rhombohedral Ti$_{3}$NiS$_{6}$ [#148] by GFN1-xTB (tight binding) (remark: doubtful: it relaxed to a cell whose proportions differ from the given one's by over 8%) → DOS within ~0.2 eV of E$_{F}$ 2.055 states/eV per atom
monoclinic Sc$_{3}$Ni$_{4}$Zn$_{2}$ [#12], fixed Sc$_{3}$Pd$_{4}$Zn$_{2}$ cell by DFT-LDA → DOS within ~0.2 eV of E$_{F}$ 0.674 states/eV per atom
Ca4RhAg3 [R-3m] by HSE06 hybrid DFT → DOS within ~0.2 eV of E$_{F}$ 0.354 states/eV per atom, shear modulus (VRH average) 20.01 GPa, Young's modulus (Voigt–Reuss–Hill average) 51.99 GPa, elastic constant C$_{11}$ 69.12 GPa, elastic constant C$_{12}$ 32.62 GPa, elastic constant C$_{13}$ 27.00 GPa
A15 V$_{3}$Ir, applied [110]–[001] shear of +1.5% by optB88-vdW (remark: doubtful) → DOS within ~0.2 eV of E$_{F}$ 0.758 states/eV per atom
hexagonal InAl$_{2}$C [#194] by r²SCAN+rVV10 → DOS within ~0.2 eV of E$_{F}$ 0.118 states/eV per atom
ScHfIn [P4/nmm] by r2SCAN meta-GGA → DOS within ~0.2 eV of E$_{F}$ 0.816 states/eV per atom
orthorhombic TaCrIrNi [#47] by DFT-LDA → DOS within ~0.2 eV of E$_{F}$ 0.812 states/eV per atom, average v$_{F}$ 3.820 10⁵ m/s, shear modulus (VRH average) 140.8 GPa, Young's modulus (Voigt–Reuss–Hill average) 364.7 GPa, largest atomic spin magnetic moment 0.000 μB, ν (Hill average) 0.295
monoclinic In$_{2}$ZnSiO$_{4}$ [#12], under biaxial strain of +4.5% in the (001) plane by r2SCAN meta-GGA → DOS within ~0.2 eV of E$_{F}$ 0.036 states/eV per atom, E$_{strain}$ 46.57 meV/atom, average in-plane stress (tensile positive) 12.58 GPa
monoclinic Cd$_{2}$Pt$_{6}$Si [#12] by HSE06 hybrid DFT (remark: doubtful) → DOS within ~0.2 eV of E$_{F}$ 0.344 states/eV per atom
tetragonal YCoIn$_{5}$ [#123], +2.4% [001] uniaxial strain by DFT (PBEsol) → DOS within ~0.2 eV of E$_{F}$ 0.366 states/eV per atom, E$_{strain}$ 4.076 meV/atom, longitudinal stress in uniaxial tension (+) or compression (−) 2.504 GPa
hexagonal Ti$_{2}$Sn [#194] by r²SCAN+SOC → DOS within ~0.2 eV of E$_{F}$ 0.472 states/eV per atom
L10 FeNi2Ga [I4/mmm] by v2-sregTM → DOS within ~0.2 eV of E$_{F}$ 0.632 states/eV per atom, average v$_{F}$ 3.626 10⁵ m/s, spin polarization ratio near the Fermi energy -40.82 %, largest atomic spin magnetic moment 2.642 μB